Compound & System & Method & Remark & Result \\
\hline
Ru at an Zr site in a-ZrB₂ & site-averaged & r²SCAN & not checked against measurements; a learned potential made the glass; sites were chosen for an easy hop of the host's atom & energy gained on bringing a Zr vacancy from far away to a neighbouring site 0.07 eV; E_m (hop into adjacent Zr vacancy) 1.72 eV; activation energy of the vacancy hop relative to that of Zr itself (difference in barriers minus vacancy binding) 0.34 eV \\
Ru at an Zr site in a-Ru₅₀Zr₅₀ & site-averaged & RPBE on r2SCAN geometries & not checked against measurements; a learned potential made the glass; only 1 site gave a value; sites were chosen for an easy hop of the host's atom & energy gained on bringing a Zr vacancy from far away to a neighbouring site -0.12 eV; E_m (hop into adjacent Zr vacancy) 0.61 eV \\
W at an Zr site in a-Ru₅₀Zr₅₀ & site-averaged & PBEsol on r2SCAN geometries & not checked against measurements; a learned potential made the glass; only 1 site gave a value; sites were chosen for an easy hop of the host's atom & energy gained on bringing a Zr vacancy from far away to a neighbouring site -0.13 eV; E_m (hop into adjacent Zr vacancy) 0.69 eV \\